With LDA, we obtain for HfIrPdIn in No. 216 an E_f of -0.69 eV/atom.
Calculations on B4N3As in No. 156 (ε_biax = -1.2% in the (0001) plane) with HSE06 yield a theoretical electronic band gap of 0.00 eV.
Calculations on CaIr2Al3 in P4/mmm with r²SCAN+rVV10 (remark: doubtful: it includes the strain energy of another functional's geometry) yield an E_f of -0.73 eV/atom.
Calculations on Hf2PdAu in Fm-3m with r2SCAN yield an E_f of -0.51 eV/atom.
With r2SCAN, we obtain for Mn4Pt3Ni in No. 123 a V/N of 14.4 Å³/atom.
With r2SCAN, we obtain for SrCaAu2As2 in No. 44 a V/N of 23.6 Å³/atom.
Calculations on CoSi2Al6 in No. 189 with SevenNet-0 (machine-learned potential) yield a lowest Γ-point phonon frequency excluding acoustic modes (imaginary reported as negative) of 113.9 1/cm.
Calculations on BaPdO3 in No. 194 with HSE06 (remark: doubtful: it includes the strain energy of another functional's geometry) yield an E_f of -1.48 eV/atom.
Calculations on BaLaH5 in C2/c with PET-MAD-S 1.6 (machine-learned potential) (remark: without LO-TO splitting) yield an ω_max(Γ) of 1254 1/cm.
Calculations on BaScPd2Ga2 in P-3m1 with PBEsol yield a V/N of 21.4 Å³/atom.
Calculations on Ca2PtInN in No. 123 with PET-OMat-S (machine-learned potential) (remark: without LO-TO splitting) yield an ω_max(Γ) of 745 1/cm.
With HSE06, we obtain for SrSnSe2 in No. 8 a V/N of 29.9 Å³/atom.
Calculations on scheelite-type BaWO4 in No. 88 (at p = 6 GPa) with PBEsol yield a lowest Γ-point phonon frequency excluding acoustic modes (imaginary reported as negative) of 51.78 1/cm, an average high-frequency dielectric constant of 3.795, a n_avg (long-wavelength limit, mean over directions) of 1.948 and an extraordinary minus ordinary refractive index of 0.009. Experiment gives BaWO4 (tetragonal, I41/a) at ambient pressure a refractive index of 1.84 (at 1064 nm).
With PBEsol, we obtain for two-layer pseudowollastonite (CaSiO3) (uniaxial [001] strain of -1.2%) a static dielectric constant κ of 10.4. Measurements on unstrained CaSiO3 (α, C2/c) find a static permittivity of 6.82 (ceramic, at microwave frequency).
Calculations on SrCa5O6 in No. 12 (-1.5% equibiaxial strain in (001), other strain components zero) with LDA yield a theoretical electronic band gap of 3.33 eV.
Calculations on Ti6Ga2O in No. 225 with MS2 yield a V/N of 14.7 Å³/atom.